First-principles data

Nb5WC2N4 [P3m1] by DFT-r2SCAN → lattice parameter a 2.961 Å, c lattice constant 17.22 Å
Au7Ag6 [R-3m, rhombohedral] by DFT-r2SCAN → lattice parameter a 5.476 Å, c lattice constant 27.90 Å, ρ 13.93 g cm⁻³, mean NN distance 2.782 Å, smallest interatomic separation 2.714 Å
rhombohedral LaGaO3 [R-3c], V substituting for La, 1 in 6 by DFT-PBEsol → lattice parameter a 5.451 Å, c lattice constant 13.41 Å, average bond length at the dopant site (3 nearest neighbors) 2.080 Å, relative change in volume per atom -1.526 %
tetragonal Pt3Al [P4/mbm, tetragonal], arsenic on the aluminum site, 1 in 8 by DFT-r2SCAN → lattice parameter a 5.490 Å, c lattice constant 7.886 Å, average bond length at the dopant site (10 nearest neighbors) 2.709 Å, relative change in volume per atom 0.736 %
Rb2TiBr6 [Fm-3m, cubic] by DFT-r2SCAN → lattice parameter a 10.56 Å; vs measured: a = 10.46 Å (K2PtCl6 type, X-ray powder diffraction)
HgTl4S2 [P-1] by DFT-r2SCAN → lattice parameter a 4.055 Å, cell parameter along the b axis 7.154 Å, c lattice constant 8.904 Å, ρ 7.653 g cm⁻³, mean NN distance 2.970 Å, smallest interatomic separation 2.898 Å
Ag3Cu2Al5 [Cm, monoclinic] by DFT-r2SCAN → lattice parameter a 9.921 Å, cell parameter along the b axis 2.860 Å, c lattice constant 10.77 Å
In3Ga2Al3As8 [Cm, monoclinic] by DFT-r2SCAN → lattice parameter a 13.70 Å, cell parameter along the b axis 4.127 Å, c lattice constant 14.29 Å
B2 RhIn, manganese on the indium site, 1 in 16 by DFT-r2SCAN → lattice parameter a 3.195 Å, average bond length at the dopant site (8 nearest neighbors) 2.762 Å, relative change in volume per atom -0.854 %
YNi2Zn4, slab model of the (100) surface, about 10 Å thick (on the ordered crystal's own axes) by DFT-PBEsol → lattice parameter a 4.954 Å, cell parameter along the b axis 6.337 Å, mean NN distance 2.478 Å, separation of the outermost nuclei along the surface normal 8.791 Å
Na2LaO6I [R-3, rhombohedral], fluorine on the oxygen site, 1 in 18 by DFT-HSE06 → lattice parameter a 5.851 Å, c lattice constant 14.33 Å, relative change in volume per atom 2.625 %
AgCu8In3 [P3m1], Sn substituting for In (next to 3 Ag, 12 Cu and 1 In), 1 in 9 by DFT-r2SCAN → lattice parameter a 5.013 Å, c lattice constant 7.900 Å, average bond length at the dopant site (16 nearest neighbors) 2.942 Å, relative change in volume per atom 0.182 %